Computed values

Within r²SCAN+rVV10, C$_{12}$H$_{16}$BN$_{6}$NaS$_{3}$ [P$\bar{1}$, no. 2] is found to have a C44 of 3.6 GPa, a C55 of 11.0 GPa, a C66 of 8.6 GPa, a C14 of 0.5 GPa, a C15 of -0.9 GPa and a C16 of -0.3 GPa.

Within DFT (r2SCAN), Mg$_{2}$Al [Cmcm, no. 63] is found to have a ρλ along the worst axis of 9.95 ×10⁻¹⁶ Ω m².

Within r²SCAN+rVV10, AgGaSnSe$_{4}$ [I$\bar{4}$, no. 82] is found to have a density of states effective mass for electrons of 0.18 mₑ, a CB effective density of states at room temperature of 2e+18 cm^-3, an energy of the next conduction band above the lowest one of 1.54 eV, a m$_{h}$ of 1.0 mₑ, a hole density-of-states effective mass of 4.8 mₑ and a N$_{v}$ at room temperature of 2.7e+20 cm^-3.

Bi$_{4}$V$_{2}$O$_{11}$ [Cm, no. 8] was studied in r²SCAN shifted to the HSE06 gap, where its direct absorption onset at α = 1 μm⁻¹ equals 3.79 eV, its calculated absorption onset relative to the band gap equals 0.10 eV, its direct absorption onset at α = 10 μm⁻¹ equals 4.02 eV, its absorption coefficient at 589 nm from direct transitions equals 0.00 per μm and its ideal solar conversion efficiency of a 0.5 micron thick PV cell without phonon-assisted absorption equals 0.3 %.